Calculated properties

## In2NiBa (space group Cmcm)
DFT (r2SCAN) results
CIELAB lightness L*: 72
a* value: 1
b* value: -3
colour coordinate C* (CIELAB): 3